{"compound": "NaLi2Br3 (sodium lithium bromide)", "space_group": "Cmc21, No. 36", "method": "r2SCAN", "static permittivity": 4}
{"compound": "Na3B7O12", "space_group": "P-1", "method": "r2SCAN", "static permittivity": 5}
{"compound": "LaTe2O5Cl", "space_group": "P-1, No. 2", "method": "r2SCAN+rVV10", "static permittivity": 28}
{"compound": "ZrNBr", "space_group": "I-4m2, No. 119", "method": "r2SCAN+rVV10", "static permittivity": 16}